Calculated properties

BaSrCa2N2Cl2 (R3m), periodic 2/2 multilayer / PET-MAD-S 1.6+D3(BJ) (machine-learned potential) / E_form -1.8 eV/atom